Calculated properties

- rhombohedral BTO, Cr_Ba center: HSE06 shortest Cr–O bond length, q = 0 2.02 Å, distance of the Cr atom from the lattice site, charge 0 1.26 Å
- monoclinic HfO2 (P21/c), Cr on Hf's site: DD-RSH-CAM shortest Cr–O bond length, q = +1 1.81 Å, distance of the Cr atom from the lattice site, charge +1 0.33 Å, shortest Cr–O bond length, q = 0 1.78 Å, distance of the Cr atom from the lattice site, charge 0 0.27 Å, shortest Cr–O bond length, q = -1 1.91 Å, distance of the Cr atom from the lattice site, charge -1 0.26 Å